First-principles data

Task: estimate the hybrid DFT (HSE06) result for the (Sr_Hf + Sr_Hf) complex in o-HfO2 in Pca2_1.
Answer: net spin moment at charge 0 2 μ_B, net spin moment at charge -1 1 μ_B, net spin moment at charge -2 0 μ_B and net spin moment at charge -4 0 μ_B

Task: estimate the hybrid DFT (HSE06) result for the (Ti_Al + O_N) complex in AlN.
Answer: net spin moment at charge +2 0 μ_B, net spin moment at charge +1 1 μ_B, net spin moment at charge 0 2 μ_B and net spin moment at charge -1 3 μ_B

Q: What does hybrid DFT (HSE06) give for the (In_Si + B_Si) complex in Si?
A: The net spin moment at charge -1 is 1 μ_B and the net spin moment at charge -2 is 0 μ_B.

Q: What does hybrid DFT (HSE06) give for the (V_Ge + Si_Ge) complex in alpha-quartz GeO2 in P3_121 (remark: the host may rearrange around Si_Ge–v_Ge(-2); Si_Ge–v_Ge can rearrange into a lower defect)?
A: The net spin moment at charge -2 is 0 μ_B.

Q: What does hybrid DFT (HSE06) give for Cl on O's site next to N on O's site in beta-Ga2O3 in C2/m?
A: The net spin moment at charge +2 is 0 μ_B, the net spin moment at charge +1 is 1 μ_B and the net spin moment at charge 0 is 0 μ_B.

Q: What does hybrid DFT (HSE06) give for the (V_Al + Y_Al) complex in α-Al2O3 in R-3c (remark: Y_Al–v_Al(+1) can rearrange into a lower defect; the host may rearrange around Y_Al–v_Al(+1); Y_Al–v_Al can rearrange into a lower defect; another spin is within 0.1 eV)?
A: The net spin moment at charge +1 is 2 μ_B.

Q: What does hybrid DFT (HSE06) give for the (F_i + Ti_Zr) complex in monoclinic ZrO2 (remark: Ti_Zr–F_i can rearrange into a lower defect)?
A: The net spin moment at charge -1 is 0 μ_B and the net spin moment at charge -2 is 1 μ_B.

Q: What does hybrid DFT (HSE06) give for the (H_i + V_Si) complex in sinoite (Si2N2O) (remark: the host may rearrange around v_Si–H_i(-1))?
A: The net spin moment at charge -1 is 0 μ_B.

Task: estimate the hybrid DFT (HSE06) result for the (Si_Ge + C_Ge) complex in Ge.
Answer: net spin moment at charge 0 0 μ_B

Q: What does hybrid DFT (HSE06) give for the (Li_i + Li_Zn) complex in ZnO?
A: The net spin moment at charge 0 is 0 μ_B.

Task: estimate the hybrid DFT (HSE06) result for a Zr_Si center in β-Si3N4 in P6_3/m.
Answer: net spin moment at charge 0 0 μ_B and net spin moment at charge -1 1 μ_B

Task: estimate the hybrid DFT (HSE06) result for the (Si_C + S_C) complex in 4H-SiC in P6_3mc.
Answer: net spin moment at charge +2 0 μ_B, net spin moment at charge +1 1 μ_B and net spin moment at charge 0 0 μ_B